Calculated properties

At the RPBE on r2SCAN geometries level, the inclusion of four hexagonally stacked layers on (111) in Ir (space group Fm3̄m) (both interfaces combined) (remark: not checked against measurements) shows a planar fault energy of 761 mJ/m².
At the r²SCAN level, the antiphase boundary on (110) in RhAl (space group Pm3̄m) (fault vector 1/2[11̄1], laterally relaxed away from the ideal geometry, at 2% biaxial tension in the fault plane) (remark: this method missed its lab check) shows a planar fault energy of 784 mJ/m².
At the LDA on r2SCAN geometries level, the coherent twin boundary on (112) in W (space group Im3̄m) (3% compressive strain normal to the plane, including the work done against the constant normal stress) (remark: not checked against measurements) shows a planar fault energy of 879 mJ/m².
At the LDA on r2SCAN geometries level, the coherent twin boundary on (111) in BeSe (space group F4̄3m) (ortho-twin) (remark: not checked against measurements) shows a planar fault energy of 11.2 mJ/m².